Compound, System, Functional, Remark, Length of the new N-Hf bond in the product [Å]
surface-fluorinated monoclinic HfO2(-111) (F coverage: 18.3 atoms/nm²), "ligand transfer F* + Ga(NMe2)3 → NMe2* + GaF(NMe2)2, which hands NMe2 to a top Hf atom (originally bonded to 5 F and 3 O), 1.31 nm^2 surface supercell", r²SCAN+rVV10, "the starting site has a lower form; the surface is metastable, as it has a lower form", 1.98